First-principles data

When I substituting for Se (next to 3 Cr and 1 Ni) in InCr4NiSe8 (I-4m2) (1 in 16) is calculated with DFT-PBEsol (remark: doubtful), the density of states within about 0.4 eV of the Fermi energy is 0.390 states/eV per atom, the spin polarization P close to the Fermi level is 63.73 %, the net spin magnetisation per cell is 22.66 μ_B and the largest atomic spin magnetic moment is 2.912 μ_B. We ran DFT-r2SCAN on a neutral Ge vacancy in Sr3Al2SnGe (Imm2) (35-atom cell) and found that its density of states within about 0.4 eV of the Fermi energy is 0.356 states/eV per atom. We ran PET-OMat-S (machine-learned potential) on Pd2Cu7Al2Sn (Imm2, #44) and found that its S-wave velocity of the polycrystalline material is 2.010 km/s and its θD^el is 282.6 K. We ran DFT-PBEsol on Mo substituting for Cr (Mo_Cr) in Ti2CrPt9 (P4/mmm, #123) (1 out of 4) and found that its density of states within about 0.4 eV of the Fermi energy is 0.707 states/eV per atom, its spin polarization P close to the Fermi level is 37.33 % and its largest atomic spin magnetic moment is 3.277 μ_B.